Simulation summary

We ran DD-PBE0 on HSE06 geometries on P on In's site next to P on In's site in zinc-blende InP (F-43m) (charge -1, spin 1/2, about C1 symmetry, nucleus: P with 2 P at 2.23 to 2.24 Å, part of the defect and with the most spin) (remark: this charge is never the stable one; the isotropic part lacks core polarization) and found that its isotropic ³¹P hyperfine coupling a is 498 MHz and its axial ³¹P hyperfine coupling b (A∥ = a + 2b) is 130 MHz.
When P_Si–V_Si in zircon-type O4SiZr (charge 0, spin 1/2, about Cs symmetry, nucleus: P with 4 O at 1.53 to 1.55 Å, part of the defect, 3.4 Å from the atom with the most spin) is calculated with DD-PBE0 on HSE06 geometries (remark: the isotropic part lacks core polarization), the isotropic ³¹P hyperfine coupling a is -0.07 MHz and the axial ³¹P hyperfine coupling b (A∥ = a + 2b) is 0.75 MHz.
We ran r2SCAN on HSE06 geometries on Tc on Ga's site in zinc-blende GaP (F-43m) (charge -1, spin 1/2, about C3v symmetry, nucleus: P with 1 Tc at 2.33 Å and 3 Ga at 2.34 Å, 2.33 Å from the atom with the most spin) (remark: the isotropic part lacks core polarization) and found that its isotropic ³¹P hyperfine coupling a is 47.6 MHz and its axial ³¹P hyperfine coupling b (A∥ = a + 2b) is 16.3 MHz.
We ran PBEsol on HSE06 geometries on P_C–P_Si in 4H-CSi (P63mc, No. 186) (4H polytype, charge +1, spin 1/2, on the hexagonal site of C and the quasi-cubic site of Si, about Cs symmetry, nucleus: P with 3 C at 1.79 to 1.80 Å and 1 P at 2.20 Å, part of the defect and with the most spin) (remark: this charge is never the stable one; the isotropic part lacks core polarization; in a test radical the isotropic part was over 25% off the all-electron value) and found that its isotropic ³¹P hyperfine coupling a is 82.1 MHz and its axial ³¹P hyperfine coupling b (A∥ = a + 2b) is 73.8 MHz.
When P_Si–Ti_Hf in hafnon (HfO4Si) (charge -2, spin 1/2, about C1 symmetry, nucleus: P with 3 O at 1.56 to 1.59 Å and 1 Si at 2.30 Å, part of the defect, 2.95 Å from the atom with the most spin) is calculated with HSE06 (remark: the isotropic part lacks core polarization), the isotropic ³¹P hyperfine coupling a is 0.87 MHz and the axial ³¹P hyperfine coupling b (A∥ = a + 2b) is 1.07 MHz.